triclinic C₉H₁₃NO₁₀ in P1̄ | r2SCAN+rVV10 shifted to the HSE06 gap | 589 nm refractive index along an indicatrix axis inclined at 20° to a: 1.47 | refractive index at 32° from [001] at a wavelength of 589 nm: 1.68 | refractive index n at 32° from [010] (λ = 589 nm): 1.79
monoclinic C₅H₉N₃O in P2₁/c | r2SCAN+rVV10 shifted to the HSE06 gap | 589 nm refractive index along an indicatrix axis inclined at 7° to a: 1.66 | refractive index along the b axis at 589 nm: 1.71 | refractive index at 589 nm nearly normal to the ab plane: 1.80
rhombohedral B₂BiLuO₆ in R3̄ | r2SCAN shifted to the HSE06 gap + spin-orbit coupling | refractive index at 589 nm (E ⊥ c): 2.07 | refractive index for 589 nm light polarised parallel to the c-axis: 1.98
monoclinic GaMnSe₃ in C2/m | r2SCAN+rVV10 shifted to the HSE06 gap | refractive index along the b axis at 589 nm: 2.62 | refractive index at 8° from [001] at a wavelength of 589 nm: 3.05 | refractive index n for 589 nm light polarised nearly normal to the b–c plane: 2.90